Computed values

We ran transition-state theory on rev-vdW-DF2//r2SCAN+rVV10 on the reaction C3H4F3S* + H* → CF3C2H4SH at a full inhibitor layer of CF3C2H4SH (bound by CF3C2H4SH + OH* → C3H4SF3* + H2O; 2.7 per nm²) on amorphous Al₂O₃ with 7.2×10¹⁴ OH/cm² (lateral cell area: 1.11 nm²) (remark: r2SCAN+rVV10 missed its lab check on layers' densities and losses; one patch of a glass that a learned potential made; the loss may only thin the layer; the slab has a lower form) and found that its log10 of net reaction events per site per second at 150 °C, disregarding competing reactions is 6.9, its log10 of net reaction events per site per second at 250 °C, disregarding competing reactions is 9.1, its log10 of net reaction events per site per second at 350 °C, disregarding competing reactions is 10.6 and its log10 of net reaction events per site per second at 450 °C, disregarding competing reactions is 11.6.
We ran PW6B95-D3(BJ)//ωB97X-D3(BJ) on the O-transfer channel of the gas-phase MoO₂I₂ + CO reaction leading to MoOI₂ + CO₂ (remark: the same calculation in ωB97M-V missed its lab check on activation energies) and found that its enthalpy of the singlet transition state relative to the separated reactants at 298 K is 107.8 kJ/mol.
When bis(ethylcyclopentadienyl)ruthenium adsorbed on a full inhibitor layer of butylphosphonic acid (bound by BuPO3H2 + OH* → PC4H10O3* + H2O; 1.4 per nm²), less one molecule per cell, on amorphous WO3 with 4.1 OH per nm² (a model of tungsten's native oxide) (1.46 nm² cell) is calculated with optB88-vdW//r2SCAN+rVV10 (remark: not checked against measurements; one patch of a glass that a learned potential made), the molecular E_ads, negative for exothermic adsorption is -1.65 eV.
When 7 atomic planes of hcp Ti(0001) sandwiched between two fcc Cu(111) electrodes (written from the bottom layer up, lattice-matched with 4:3:4 surface cells, strains up to 0.4%, close-packed rows misoriented by 30° at the lower interface and 30° at the upper, upper lead a twin of the lower) is calculated with r2SCAN + Landauer transport (remark: this method missed its lab check on sharp joins of pure metals; an idealized interface), the areal resistance is 6.77 fΩ m², the R̄ is 88.3 % and the Landauer conductance divided by cross-sectional area is 0.1305 ×10¹⁵ S/m².